AgBeCl₄Cu (space group I4̄, #82)
functional: DFT-HSE06
remark: doubtful: it includes the strain energy of another functional's geometry
mixing energy relative to BeCu₂Cl₄ and BeAg₂Cl₄ in the I4̄2m structure: 1.176 meV atom⁻¹